Simulation summary

With LDA, we obtain for a sheet of MgSn2O3 (+1% uniaxial strain along a shortest lattice vector) a resulting in-plane strain in the transverse direction of 0.007 %.
Calculations on tetragonal InAl3N4 (I4/mmm) with MACE-MPA-0 (machine-learned potential) (remark: without LO-TO splitting) yield a highest phonon wavenumber at q = 0 (without LO–TO splitting) of 671 cm^-1.